Calculated properties

Q: What does HSE06-D3(BJ)//r2SCAN+rVV10 give for the reaction O-H* + O-ZnEt* → (O)2Zn* + C2H6 (later ligand exchange; following O-H* + ZnEt2 → O-ZnEt* + C2H6; the grafted Zn is bonded to one O and two OH of the surface) on α-Al2O3(0001), hydroxylated, 15.3 bridging OH groups/nm² (A = 1.37 nm² per surface cell) (remark: not checked against measurements)?
A: The ΔE_rxn (separated products) is 0.39 eV, the ΔE_rxn (adsorbed products, before desorption) is 0.10 eV and the ΔE_des of the gaseous product is 0.29 eV.

Q: What does PBEsol give for β-Si3N4 (space group P63/m, hexagonal) (crystallographic site 6h of the N sublattice)?
A: The on-site spring constant k_min of nitrogen in the most compliant direction is 7.8 eV/Å², the middle eigenvalue of the on-site force-constant matrix of N is 33.8 eV/Å² and the largest eigenvalue of the on-site force-constant matrix of N is 39.6 eV/Å².